First-principles data

Q: What does DFT (r2SCAN) give for a (321)-oriented surface of Zn₄P₆ON₁₂ in I4̄3m, #217 (remark: may be polar)?
A: The surface energy is 2.13 J/m2.

Task: estimate the PBEsol result for Si: the Si(001) surface with 1 B, 1 P and 1 H added, and 1 Si removed, structure b841d4.
Answer: energy from the start -0.20 eV

Task: estimate the r²SCAN result for sodium-doped SnS with a dopant concentration of 10^19.58 cm⁻³, grown at 520 °C and anion share 1.
Answer: log10 of the holes per cm³ 20.12, acceptor level 0.00141 eV, log10 of the compensating charge per cm³ 13.79 and supersaturation -0.265 eV

Q: What does DFT (PBE) give for C14 Laves phase YTc₂?
A: The density is 8.51 g/cm³, the energy above competing phases is -129 meV/atom, the cohesive energy is 6.17 eV/atom and the states at Fermi level is 1.23 per eV per atom.

Q: What does r²SCAN+rVV10 give for a (100)-oriented surface of defect chalcopyrite HgGa₂Se₄ in I4̄, #82?
A: The semilocal ionisation energy is 6.45 eV and the semilocal electron affinity is 5.15 eV.

Q: What does DFT (r2SCAN) give for interstitial hydrogen in Sc₂MgZrAs₄ in I4/mmm, #139?
A: The binding energy of one added H atom is -1.13 eV, the volume that one added H atom takes up is 2.4 Å³ and the change of the cell's net moment with one H atom added is 0.00 μB.

Q: What does DFT (r2SCAN) give for Ti4Sn2C3 in P-3m1?
A: The volume is 13.7 Å³/atom.

Task: estimate the r²SCAN+rVV10 result for Ag₄TiTe₄ in P4̄3m, #215.
Answer: energy of formation -0.27 eV/atom